First-principles data

## Zn$_{2}$VO$_{4}$ (No. 12)
r2SCAN+U results
remark: without LO-TO splitting
highest zone-center phonon frequency: 727 cm⁻¹